Computed values

Within LAK on r²SCAN geometries, an In atom (bonded to 5 O; 3.45 Å from the defect) at interstitial H (charge +1; as a hydroxyl; nearest metals Ga at 2.3 Å, Ga at 2.5 Å, In at 3.2 Å, Ga at 3.4 Å and In at 3.5 Å) in a-InGaZnO4 model prepared by cooling at 270 K/ps (remark: such values missed their lab check, which had only other elements; a learned potential made the glass; includes a lasting rearrangement of the glass) is found to have a quadrupole coupling C_Q of ¹¹⁵In of 72 MHz.